{"compound": "diffusion of O along the Cu(111)–TaN(0001) coincidence boundary, with N-terminated WC-type TaN", "system": "matched at 4:3 surface cells, rotated by 30°, TaN strained by -0.6% and -0.6%", "method": "DFT (PBEsol)", "remark": "the same calculation in r2SCAN missed its lab check; an idealized interface", "relative energy of substitutional O, referenced to the most stable O state there [eV]": 0.00, "ΔE(O_i) relative to the most stable O state there [eV]": 0.19}
{"compound": "O diffusion along the Σ5 (210)[001] symmetric tilt grain boundary in fcc Ag", "method": "RPBE", "remark": "the same calculation in r2SCAN missed its lab check", "relative energy of substitutional O, referenced to the most stable O state there [eV]": 0.08, "ΔE(O_i) relative to the most stable O state there [eV]": 0.00}
{"compound": "O diffusion along the Σ11 (113)[1-10] symmetric tilt grain boundary in bcc Mo", "method": "RPBE", "remark": "the same calculation in r2SCAN missed its lab check", "relative energy of substitutional O, referenced to the most stable O state there [eV]": 0.59, "ΔE(O_i) relative to the most stable O state there [eV]": 0.00}
{"compound": "O diffusion along the coincidence interface of Ru(0001) with β-Si3N4(0001)", "system": "matched at 25:3 surface cells, rotated by 30°, Si3N4 strained by 2.6% and 2.6%", "method": "r2SCAN meta-GGA", "remark": "this method missed its lab check; an idealized interface", "relative energy of substitutional O, referenced to the most stable O state there [eV]": 0.31, "ΔE(O_i) relative to the most stable O state there [eV]": 0.00}